First-principles data

Formula & Space group & Functional & Result \\
\hline
Zr2Nb2Rh & I4/mmm & DFT (r2SCAN) & optical reflectivity R at 450 nm 58 %; optical reflectivity R at 550 nm 59 %; optical reflectivity R at 633 nm 63 %; optical reflectivity R at 650 nm 63 % \\
hexagonal LiLa3SnS7 & P6_3 & DFT (r2SCAN) & bulk modulus B 56 GPa \\
rhombohedral BaCu3 & R-3m & DFT (r2SCAN) & shear modulus μ 21.8 GPa; E 57.9 GPa; transverse contraction ratio 0.33; density ρ 6.38 g/cm³; bulk modulus under hydrostatic loading 55.2 GPa; universal anisotropy index A^U 3.0 \\
monoclinic MgCoMnO4 & P2/m & r2SCAN+U & E(VB) − E(VB−1) in the spin channel of the valence-band maximum 0.00 eV \\
tetragonal SrCaRu2Ge2 & P4mm & DFT (r2SCAN) & average Bader volume of Sr 21.1 Å³; average Bader volume of Ca 15.9 Å³; average Bader volume of Ru 20.0 Å³; average Bader volume of Ge 27.3 Å³ \\
cubic ScCuAuAl & F-43m & DFT (r2SCAN) & E_form -0.58 eV atom⁻¹ \\
trigonal NaLiCeF6 & P-31c & r2SCAN shifted to the HSE06 gap & n⊥c (λ = 589 nm) 1.55; refractive index at 589 nm for light polarized along c 1.48 \\
hexagonal CaScPd2As2 & P6_3/mmc & DFT (r2SCAN) & resistivity × MFP, worst axis 30.0 ×10⁻¹⁶ Ω m² \\